Calculated properties

When an O atom (bonded to 2 Al at 1.74 to 1.84 Å with an angle of 106°; 0.0 Å from the defect's centre; 1.4 Å into the amorphous Al2O3 from the interface) at an O dangling bond (backed by one Al) (charge -1; 1.4 Å into the amorphous Al2O3 from the interface) in a stack of amorphous Al2O3 on single-layer WSe2 is calculated with HSE06 on HSE06+D3(BJ) geometries (remark: one small model of the interface; includes a wider rearrangement of the stack; a bond of the stack has broken), the IAO-derived net atomic charge q(O) in the ground state is -0.99 e.